crystal & space group & case & expt. & method & result \\
\hline
MgNiAl$_{4}$ & Pmma, orthorhombic & - & - & r2SCAN & crystal density 3.27 g cm⁻³; formation energy ΔE$_{cp}$ relative to the most competing phases -2 meV/atom; cohesive energy of the solid 3.74 eV per atom; density of states at the Fermi level 0.28 per eV per atom \\
Ca$_{4}$P$_{2}$O & I4/mmm, tetragonal & - & - & HSE06 & valence band complexity factor N$_{v}$*K* from HSE06 1.2; HSE06 hole effective mass along the lightest direction 0.60 m_e; largest principal hole effective mass (HSE06) 1.10 m_e; smallest HSE06-calculated vertical energy distance from the hole band to the next band near the VB edge 0.01 eV; assured hole complexity factor calculated with the HSE06 hybrid functional 1.2; assured hole density-of-states effective mass (HSE06) 0.98 m_e \\
pyrite-type SiN$_{2}$ & - & - & - & HSE06 & theoretical bandgap energy 6.7 eV \\
Rh$_{6}$CuIn$_{3}$Ga$_{2}$ & Cmmm, orthorhombic & - & - & RPBE & oxygen adsorption energy calculated with the RPBE functional 0.866 eV; DFT-RPBE OOH adsorption energy 3.66 eV; RPBE ΔΔE_ads (O − OOH) -2.80 eV \\
AgAsSe(011) surface & Pnma, orthorhombic & - & - & r2SCAN & work function 5.3 eV \\
LaYTe3 & Pnma & carriers: holes & - & HSE06 with spin-orbit coupling where it matters, at 300 K & HSE06 density-of-states hole mass m$_{dh}$ 0.64 m_e \\
VNi5Cu2 & I4/mmm & (001) surface, no spin & - & RPBE & surface energy per unit area 1.4 J/m² \\
HfGeS & P4/nmm & - & density 9.09 g/cm³ (tetragonal, X-ray density) & r²SCAN+rVV10 & crystal density 9.11 g cm⁻³; formation energy ΔE$_{cp}$ relative to the most competing phases -63 meV/atom; cohesive energy of the solid 5.84 eV per atom; density of states at the Fermi level 0.13 per eV per atom \\